Calculated properties

thiospinel CuTi2S4 was studied in r2SCAN, where its position of the lowest plasmon resonance equals 20.59 eV.